Calculations on CH₃CH₂CH₂CH₃/Mo₃Si(110) (Si-terminated) with r2SCAN+rVV10//rev-vdW-DF2 (remark: the same calculation in rev-vdW-DF2 missed its lab check on binding energies) yield a harmonic free energy of adsorption at 10 Pa and 200 °C of 0.70 eV, a harmonic free energy of adsorption at 10 Pa and 300 °C of 0.93 eV and a harmonic free energy of adsorption at 10 Pa and 400 °C of 1.16 eV.

Calculations on the O_i–O_i defect pair in hexagonal ruthenium metal (Ru) (P6₃/mmc) (96-atom host supercell) with PBEsol on rescaled r2SCAN geometries (remark: not checked against measurements; the interaction reaches far, so further shells and periodic images may matter; only an order of magnitude, with no vibrational entropy) yield a log₁₀ Keq for the pairing reaction X + Y ⇌ XY at 100 °C (dilute limit, concentrations normalized per host atom) of 5.5 and a log₁₀ Keq for the pairing reaction X + Y ⇌ XY at 400 °C (dilute limit, concentrations normalized per host atom) of 3.0.

Calculations on the gas-phase reaction [MoCl4]2 → 2 MoCl4 with a collision-limit estimate on r2SCAN-D4//PBE0-D3(BJ) (remark: not checked against measurements; a ground state's spin is unsure; at the collision or kT/h limit) yield a log10 of an upper bound on the high-pressure rate constant in s⁻¹ at 200 °C of 13.0 and a log10 of an upper bound on the high-pressure rate constant in s⁻¹ at 300 °C of 13.1.

Calculations on a Zn atom (bonded to 4 O; 3.21 Å from the defect) at interstitial H (charge -1; as H on metal; nearest metals Ga at 1.6 Å, Zn at 1.8 Å, Ga at 3.0 Å, Zn at 3.2 Å and Ga at 3.3 Å) in low-density amorphous InGaZnO₄ (5.24 g/cm³) with LAK on r2SCAN geometries (remark: such values missed their lab check; a learned potential made the glass; usually not the lowest form at this charge) yield a ⁶⁷Zn NMR quadrupolar coupling parameter C_Q of -10.7 MHz.

Calculations on C_N-Oᵢ in beta-silicon nitride (charge 0, Cs symmetry, atom: the defect's C, with 1 O and 3 Si as neighbours) with DFT-r2SCAN yield a single-atom spring constant k_max along the stiffest direction with all other atoms clamped of 34.1 eV/Å², an on-site IFC (intermediate axis, other atoms fixed) of 27.4 eV/Å² and an on-site IFC (softest axis, other atoms fixed) of 21.1 eV/Å².

With DLPNO-CCSD(T)/CBS//B3LYP-D4 plus ωB97M-V/SMD solvation, we obtain for the aqueous cleavage of the Si-Si bond of SiH3-SiH3 (a cluster model of silicon) by F⁻ with NH4⁺ (3 additional explicit water molecules, 1 M preassociated etchant, associative pathway) (remark: this method missed its lab check) a G_rel of the product complex (25 °C, reference: infinitely separated reactants) of -30.3 kJ mol⁻¹.

With ωB97X-D3(BJ), we obtain for gaseous ZrF4(C2H4)⁺ (doublet, in loosely held pieces, cation of: (ethylene)tetrafluorozirconium) a shortest d(Zr–F) of 1.876 angstrom and a shortest d(Zr–C) of 4.070 angstrom.

With HSE06 on r2SCAN geometries, we obtain for an In atom (bonded to 6 O at 2.12 to 2.30 Å) in a-In–Ga–Zn–O with cation ratio In:Ga:Zn = 1:1:2 (non-defective cell, melt-quench realization 6) (remark: such values missed their lab check, which had only other elements; a learned potential made the glass) a ¹¹⁵In C_Q of -135 MHz.

Calculations on orthorhombic LuAlB₄ (Cmmm) (structure optimized with r2SCAN, axes chosen so that b > a > c) with LAK yield a Sharvin conductance per unit area through the (111) plane of 0.445 ×10¹⁵ S/m².

Calculations on an isolated pair of neutral Sc and Lu atoms (lowest electronic state found, relative to the separate atoms) with scalar-relativistic PBE0 (remark: not checked against measurements) yield an interatomic potential energy U(r) at r = 2.2 Å of 0.165 eV and an interatomic potential energy U(r) at r = 2.4 Å of -0.652 eV.

Calculations on Y-doped SrHfO₃ perovskite with 1 Y on Hf sites and 1 interstitial hydrogen per 8 f.u. (lowest-energy configuration found, zero stress, space group P1) with r2SCAN+rVV10 (remark: not checked against measurements) yield a max. O displacement from ideal site of 0.80 angstrom, a mean H–X distance (X = bonded atom) of 0.992 angstrom, a smallest nearest-neighbor distance around H of 0.992 angstrom and an effective coordination number of H of 1.

With PBEsol on r2SCAN+rVV10 geometries, we obtain for the perovskite modification of LaLuO₃ (P21/m film in (001) orientation, strained +1% along both in-plane directions, a ≤ b in the pseudocubic basis) (remark: this method missed its lab check) a high-frequency dielectric constant along a of 4.71, an electronic dielectric constant ε∞ along b of 4.51 and a cc component of the high-frequency dielectric tensor ε∞ of 4.69.

With LAK, we obtain for interstitial O in a stack of orthorhombic Hf0.5Zr0.5O2 between TiN(111) electrodes (1.4 Å from the electrode's outer plane at interface 1, 6.3×10¹³ per cm²) (remark: one site in one model) an electrons donated by the defect to the electrode (Bader) of -0.81 and a Bader charge of the O atom of -1.46 e.

Calculations on the ligand transfer F* + SiCl2(CH3)2 → Cl* + SiFCl(CH3)2, which hands Cl to a top Ti atom (originally bonded to 4 O and 2 F) on fluorinated anatase TiO₂(101) surface bearing 10.3 F per nm² (surface area of 1.16 nm² per cell) with r2SCAN+rVV10 (remark: not checked against measurements) yield an initial-state adsorption energy E_ads (negative values indicate binding) of -0.37 eV, an overall reaction energy, separated reactants to separated products of -0.26 eV and a ΔE from separated reactants to adsorbed products, prior to desorption of 0.12 eV.

With r2SCAN-D4//ωB97X-D3(BJ), we obtain for the gas-phase dissociative electron attachment e⁻ + YH(vinyl)2 → YH(vinyl) + C2H3⁻ (remark: not checked against measurements) a thermodynamic energy threshold E_thr at 0 K of 2.85 eV.

With ωB97M-V//ωB97X-D3(BJ), we obtain for the splitting of Ni(CO)₄⁺ in vacuum into neutral Ni(CO)₃ and the CO cation (remark: not checked against measurements; unsure, as CCSD(T) disagrees; the double hybrid and the other functionals disagree; may be wrong, to judge by measurements) a ΔE of dissociation at 0 K of 7.44 eV.